| Compound | Functional | Remark | Result |
|---|---|---|---|
| the gas-phase ligand exchange RhF6 + Ga(CH3)3 → Rh(CH3)F5 + Ga(CH3)2F | ωB97M-V on a saddle from the learned potential OrbMol-v2 | not checked against measurements; DFT didn't confirm this saddle | transition-state electronic energy relative to the separated reactants (quartet path, step 2 of 2) -273.0 kJ/mol |
| gas-phase ligand exchange TiCpCl3 + Zn(C2H5)2 → Ti(C2H5)CpCl2 + Zn(C2H5)Cl | r²SCAN-D4 on a saddle from the learned potential OrbMol-v2 | not checked against measurements; DFT didn't confirm this saddle | Eel(TS) − ΣE_el(isolated reactants) for the singlet path 26.8 kJ mol⁻¹ |
| the gas-phase oxidative addition Ru(CH3)Cp(CO) + Cl2 → Ru(CH3)CpCl2(CO) | PW6B95-D3(BJ) on a saddle from the learned potential OrbMol-v2 | not checked against measurements; DFT didn't confirm this saddle | Eel(TS) − ΣE_el(isolated reactants) for the singlet path -95.2 kJ mol⁻¹ |
| ligand redistribution RuCl4(g) + Zn(C2H5)2(g) → Ru(C2H5)Cl3(g) + Zn(C2H5)Cl(g) | r²SCAN-D4 on a saddle from the learned potential OrbMol-v2 | not checked against measurements; DFT didn't confirm this saddle; a ground state's spin is unsure | Eel(TS) − ΣE_el(isolated reactants) for the singlet path -24.2 kJ mol⁻¹ |
| ligand redistribution PtF6(g) + In(CH3)3(g) → Pt(CH3)F5(g) + In(CH3)2F(g) | PBE0-D3(BJ) on a saddle from the learned potential OrbMol-v2 | not checked against measurements; DFT didn't confirm this saddle; strong spin-orbit coupling is left out | electronic energy of the step 1 of 2 transition state on the triplet surface relative to separated reactants -296.1 kJ mol⁻¹ |
| ligand redistribution RuF5(g) + SiH2I2(g) → RuF4I(g) + SiH2FI(g) | PW6B95-D3(BJ) on a saddle from the learned potential OrbMol-v2 | not checked against measurements; DFT didn't confirm this saddle | transition-state electronic energy relative to the separated reactants (quartet path, step 2 of 3) -92.9 kJ/mol |
| the gas-phase protolysis Pt(CH3)3Cp + HCl → Pt(CH3)3Cl + CpH | PW6B95-D3(BJ) on a saddle from the learned potential OrbMol-v2 | not checked against measurements; DFT didn't confirm this saddle | Eel(TS) − ΣE_el(isolated reactants) for the singlet path 45.3 kJ mol⁻¹ |
| gas-phase abstraction Si(CH3)3(N(CH3)2) + F → Si(CH3)3(N(CH2)(CH3)) + HF | ωB97M-V on a saddle from the learned potential OrbMol-v2 | not checked against measurements; DFT didn't confirm this saddle | relative electronic energy of the doublet TS (separated reactants = 0) -3.0 kJ mol⁻¹ |